Simulation summary

MS0 gives CoIn2 in Fddd (+1.5% uniaxial strain along [001]) (remark: doubtful: the average over energy may be far from the value at the Fermi level itself, and can even change the other way) a near-Fermi-level density of states (DOS, window half-width ≈ 0.4 eV) of 0.781 states/eV per atom.
r2SCAN-L gives monoclinic MnF3 (manganese trifluoride) in C2/c (all spins aligned parallel) a near-Fermi-level density of states (DOS, window half-width ≈ 0.4 eV) of 0.148 states/eV per atom, a degree of spin polarisation around EF of 100 % and a highest spin moment of any atom of 3.745 μ_B. Measurements on MnF3 (monoclinic, C2/c) find an ordered moment of 4 μB (for Mn, 4.2 K).
DFT-r2SCAN gives monoclinic Fe2Co5Ni5 in C2/m ((010) in-plane biaxial strain of -1%) a near-Fermi-level density of states (DOS, window half-width ≈ 0.4 eV) of 0.797 states/eV per atom, a degree of spin polarisation around EF of -66.85 % and a highest spin moment of any atom of 2.975 μ_B.
OFR2 predicts that monoclinic Mo3PtS7Te in Pm (uniaxially strained by +2.4% along [100]) (remark: doubtful: the average over energy may be far from the value at the Fermi level itself, and can even change the other way) has a near-Fermi-level density of states (DOS, window half-width ≈ 0.4 eV) of 0.162 states/eV per atom.